Simulation summary

formula, space group, theory, result
CsAuBr2Cl, I4/mmm, r²SCAN+rVV10, "hole eff. mass (ab plane) 0.12 m_e; c-axis hole mass mh,c 1.2 m_e"
Bi(N3)3, No. 2, r²SCAN+rVV10, hole effective mass along a direction 19° from [11−1] 0.74 m_e; hole effective mass along a direction 12° from [111] 1.3 m_e; hole effective mass along a direction 18° from [1−10] 3.3 m_e
Li2Tl2NiF6, No. 166, r²SCAN+U, "hole eff. mass (ab plane) 3.6 m_e; c-axis hole mass mh,c 36 m_e"
Rb2GeTeSe2, No. 12, r²SCAN+rVV10, "mh* along b 0.84 m_e; c-axis hole mass mh,c 1.3 m_e; mh* normal to the bc plane 2.8 m_e"
rhombohedral Pb3(PO4)2, -, r²SCAN+rVV10, "hole eff. mass (ab plane) 1.8 m_e; c-axis hole mass mh,c 1.8 m_e"
MgPoO3, No. 62, r²SCAN, "effective hole mass parallel to a 3.6 m_e; c-axis hole mass mh,c 3.7 m_e; mh* along b 5.6 m_e"
Na2BaMnI6, No. 146, r²SCAN+U+rVV10, "hole eff. mass (ab plane) 8.8 m_e; c-axis hole mass mh,c 30 m_e"
Li2CuI4, No. 111, r²SCAN+rVV10, "hole eff. mass (ab plane) 2.2 m_e; c-axis hole mass mh,c 5.3 m_e"